Calculated properties

Compound & Symmetry & Functional & Result \\
\hline
CrBi2O6 & P42/mnm, No. 136 & r²SCAN & avg. Bader charge (Bi) 2.40 e; avg. Bader charge (Cr) 1.95 e; avg. Bader charge (O) -1.12 e \\
TiRb6F12 & R-3, No. 148 & HSE06 & calculated electronic band gap 0.00 eV \\
RhSbF6 & Fm-3m, No. 225 & r2SCAN + SOC & SO split-off energy 0.23 eV; spin splitting of the valence band 0.00 meV; spin-splitting parameter α of the valence band 0.00 eV Å; SOC-induced conduction-band spin splitting 0.00 meV; linear spin-splitting coefficient of the conduction band 0.00 eV Å \\
CuTeF6 & Cc, No. 9 & r2SCAN+U & Cu–F nearest-neighbor distance 1.83 angstrom; Te–F nearest-neighbor distance 1.89 angstrom \\
WPaTlO6 & Imma, No. 74 & r²SCAN & protactinium 5f occupation number per atom 1.5; Pa 5f-band center vs. VBM (occupied states) -1.83 eV; tungsten 5d occupation number per atom 3.0; W 5d-band center vs. VBM (occupied states) -4.27 eV; oxygen 2p occupation number per atom 4.7; O 2p-band center vs. VBM (occupied states) -2.24 eV \\
YMgCu10 & Pmmm & r²SCAN & real part of the relative permittivity at 633 nm -11; absorptive part ε_2 of the complex permittivity for 633 nm light 11 \\
CuC6H8O4·2H2O & P-1, No. 2 & r2SCAN+rVV10 & Cu magnetic moment 0.70 μB \\
ZnSrCsCl5 & C2/c, No. 15 & r2SCAN+rVV10 & average Bader volume of Cs 39.1 Å³; average Bader volume of Sr 19.0 Å³; average Bader volume of Zn 12.7 Å³; average Bader volume of Cl 36.7 Å³ \\
Bi2Sr4N & I4/mmm, No. 139 & r2SCAN+rVV10 & K_0 40 GPa \\
CaSiO3 & C2/m & r²SCAN & conduction-band density-of-states effective mass 0.49 m₀; 300 K effective density of conduction-band states N_C 8.7e+18 cm^-3; gap to the next-higher conduction band 0.91 eV; effective mass of holes 4.0 m₀; valence-band density-of-states effective mass 7.0 m₀; effective density of states in the valence band at room temperature 4.7e+20 cm^-3 \\
Tl2RbGeS3 & C2/m, No. 12 & r2SCAN+rVV10 & average Bader volume of Rb 26.8 Å³; average Bader volume of Tl 32.6 Å³; average Bader volume of Ge 14.1 Å³; average Bader volume of S 31.6 Å³ \\
YErCl3 & C2/m, No. 12 & r2SCAN+rVV10 & hole eff. mass (a direction) 1.8 m₀; b-axis hole mass m_h,b 2.6 m₀ \\